Calculated properties

HfO4Sn(0 0 1) surface (P21/c), 10.8 Å thin film; PBE0@PBE; ionization potential 8.4 eV
α-cristobalite silica(1 0 0) surface (P41212), 5.1 Å thin film; GGA-PBE; ionization potential 8.5 eV; vs experimental value: SiO2 (amorphous): ionisation energy 9.4 eV